Computed values

KBi(CO3)2 (R-3, No. 148)
functional: DFT (r2SCAN)
net spin moment: 0.00 μB per atom

ScZr intermetallic (Pm-3m, No. 221)
functional: DFT (r2SCAN)
remark: the magnetic order is undecided
net spin moment: 0.00 μB per atom

Mg3Rh5 intermetallic (Im-3m, No. 229)
functional: DFT (r2SCAN)
remark: the magnetic order is undecided
net spin moment: 0.00 μB per atom

AcHS (P4/nmm, No. 129)
functional: DFT (r2SCAN)
net spin moment: 0.00 μB per atom

Li3Ge2Cl7 (P1, No. 1)
functional: r²SCAN+rVV10
net spin moment: 0.00 μB per atom

rubidium protactinium tantalum oxide (Rb7PaTa6O21) (R3, No. 146)
functional: DFT (r2SCAN)
net spin moment: 0.00 μB per atom

barium lead tungsten oxide (Ba2PbWO6) (R-3, No. 148)
functional: hybrid DFT (HSE06)
net spin moment: 0.00 μB per atom

potassium telluride (KTe3) (Amm2, No. 38)
functional: r²SCAN+rVV10
net spin moment: 0.00 μB per atom

SbAs3S6 (Pc)
functional: r²SCAN+rVV10
net spin moment: 0.00 μB per atom

ScS (scandium monosulfide) (P63/mmc, No. 194)
functional: r²SCAN+rVV10
net spin moment: 0.00 μB per atom

CuHS (P-3m1, No. 164)
functional: r²SCAN+D4
net spin moment: 0.00 μB per atom

potassium indium telluride (KInTe2) (I4/mcm, No. 140)
functional: DFT-PBE
net spin moment: 0.00 μB per atom

Na2SiO3 (sodium metasilicate) (Cc, No. 9)
functional: r²SCAN+rVV10
net spin moment: 0.00 μB per atom

Sr2CuNTe (P4/mmm, No. 123)
functional: r²SCAN+rVV10
net spin moment: 0.00 μB per atom

thallium bismuth fluoride (TlBiF4) (P21/m, No. 11)
functional: r²SCAN+rVV10
net spin moment: 0.00 μB per atom

strontium niobium oxide (Sr2NbO4) (P4/mmm, No. 123)
functional: r²SCAN+rVV10
net spin moment: 0.00 μB per atom

K2PdBr6 (potassium hexabromopalladate(IV)) (R-3, No. 148)
functional: r²SCAN+rVV10
net spin moment: 0.00 μB per atom

NaLiTa2O4 (R3m)
functional: DFT (r2SCAN)
net spin moment: 0.00 μB per atom

thallium copper scandium bromide (Tl2CuScBr6) (Fm-3m, No. 225)
functional: DFT (r2SCAN)
net spin moment: 0.00 μB per atom

Cs2RbSbO3 (P21, No. 4)
functional: DFT (r2SCAN)
net spin moment: 0.00 μB per atom

MgNi2Ga intermetallic (Fm-3m, No. 225)
functional: DFT (r2SCAN)
net spin moment: 0.00 μB per atom

Ti3Ir2PtGa3 intermetallic (P-62m, No. 189)
functional: DFT (r2SCAN)
net spin moment: 0.00 μB per atom

indium hafnium fluoride (InHfF7) (Cmcm, No. 63)
functional: DFT (r2SCAN)
net spin moment: 0.00 μB per atom

K2BrCl (R-3m)
functional: r²SCAN+rVV10
net spin moment: 0.00 μB per atom